DFT results

SnCdCu₂Se₃S (Cm, #8), interstitial hydrogen atom (Hᵢ)
functional: a hydrogen-like model (on r²SCAN's band mass)
remark: a hydrogen-like estimate
defect donor level below the conduction band edge: 0.01 eV
distance of the deepest charge transition level from the closer band edge: 0.01 eV

MgIn2N2 (R-3m), interstitial Cl
functional: a hydrogen-like model (on r²SCAN's band mass)
remark: a hydrogen-like estimate
defect donor level below the conduction band edge: 0.00 eV
distance of the deepest charge transition level from the closer band edge: 0.00 eV

Te₂SeO₇ (Pmn2₁, #31), tellurium-site scandium (Sc_Te)
functional: r²SCAN+rVV10, against HSE06's band edges
defect donor level below the conduction band edge: 3.50 eV
acceptor level above the VBM: 1.05 eV
distance of the deepest charge transition level from the closer band edge: 1.05 eV
peak emission energy E_em of the defect: 2.64 eV
classical energy barrier to non-radiative capture at the defect: 1.60 eV

ScHo₃O₆ (R3̄, #148), interstitial hydrogen atom (Hᵢ)
functional: r²SCAN, against HSE06's band edges
remark: 4f levels left out
defect donor level below the conduction band edge: 2.44 eV
distance of the deepest charge transition level from the closer band edge: 2.44 eV
acceptor level above the VBM: 3.65 eV
E_f(H_i⁺, E_F = E_VBM): -1.79 eV